Formula  Symmetry  System  Method  Remark  Result
AcOBr  P4/nmm  (100) surface, 4.3 Å film  HSE06  -  E_vac − E_CBM 2.2 eV
Ta2Ti2Zn  Fmmm, no. 69  (010) surface, film 8.7 angstroms in thickness  HSE06  -  work function 4.5 eV
Al3Cu2HfNiSc2  Cm, no. 8  neutral v_Sc center, 27-atom supercell  r²SCAN  -  mean density of states in a window of roughly ±0.4 eV centred on EF 0.562 states/eV per atom
AsK2Pb2Sb  P3m1, no. 156  -  OFR2  doubtful: it includes the strain energy of another functional's geometry  formation enthalpy -0.4 eV per atom